Calculated properties

MACE-MPA-0 (machine-learned potential) run on Sn2Sc6O (Fm-3m), (1 1 1) facet, film 10.2 angstroms in thickness finished: surface formation energy = 1.10 J/m²